Computed values

clean Si(001)-(2×1) surface, band of the antisymmetric Si-Cl stretch of Cl bonded to Si (one mode per cell) at the reacting site after the step SiH2Cl2(g) → SiHCl2* + H* (at the two atoms of one dimer (bare Si and bare C)), computational cell 2.4 nm² in area / DFT-PBEsol (remark: the product may have lower forms) / harmonic wavenumber: 548 cm-1
monoclinic hafnium(IV) oxide in #14, N interstitial (Nᵢ), charge +3, C1 symmetry, local vibrational mode: the 3rd highest of 3 / RPBE at r2SCAN's lattice (remark: its lab check passed, but had no case like this) / harmonic wavenumber: 852 cm-1